Simulation summary

According to rev-vdW-DF2, Ti(NH)I on the N/Ti-terminated (100) surface of TiN has a closest Ti(ads)–N(surf) contact of 1.92 Å, a shortest titanium-titanium bond from adsorbate to surface of 2.81 Å, a closest I(ads)–Ti(surf) contact of 3.11 Å, a closest N(ads)–Ti(surf) contact of 2.07 Å, an intra-adsorbate Ti–I bond length of 2.70 Å and an intra-adsorbate Ti–N bond length of 1.82 Å.